Computed values

[r2SCAN] Ba2Fe2O5 [C2/c]: volumetric mass density = 5.22 g cm⁻³, signed distance to the hull of all other phases (positive above) = 50 meV/atom, cohesive energy per atom = 5.34 eV/atom
[r2SCAN] WTaB4 [P6_3mc, no. 186]: volumetric mass density = 12.00 g cm⁻³, cohesive energy per atom = 7.31 eV/atom, electronic DOS g(E_F) = 0.24 per eV per atom
[r2SCAN] AlCa3As3 [Pnma, no. 62]: volumetric mass density = 3.59 g cm⁻³, signed distance to the hull of all other phases (positive above) = -30 meV/atom, cohesive energy per atom = 3.90 eV/atom
[PBE] Cr2YGe2 [I4/mmm, no. 139]: volumetric mass density = 6.40 g cm⁻³, signed distance to the hull of all other phases (positive above) = 56 meV/atom, cohesive energy per atom = 4.36 eV/atom, electronic DOS g(E_F) = 0.49 per eV per atom
[PBE] GaLaN2 [P2_1/c, no. 14]: volumetric mass density = 6.35 g cm⁻³, cohesive energy per atom = 5.14 eV/atom
[r2SCAN] MnNaP [Pnma, no. 62]: volumetric mass density = 3.37 g cm⁻³, signed distance to the hull of all other phases (positive above) = 80 meV/atom, cohesive energy per atom = 3.20 eV/atom; vs lab value: MnNaP (Cu2Sb type, P4/nmm): density 3.13 g/cm³ (measured density)
[PBE] In3Y2La [P-3m1, no. 164]: volumetric mass density = 6.48 g cm⁻³, cohesive energy per atom = 3.76 eV/atom, electronic DOS g(E_F) = 0.57 per eV per atom
[r2SCAN+rVV10] Ba2TeCl3 [P-1, no. 2]: volumetric mass density = 4.19 g cm⁻³, cohesive energy per atom = 4.38 eV/atom